Calculated properties

[r²SCAN+U] V3(PO4)4 (P21/c): net spin moment = 0.1 μB/atom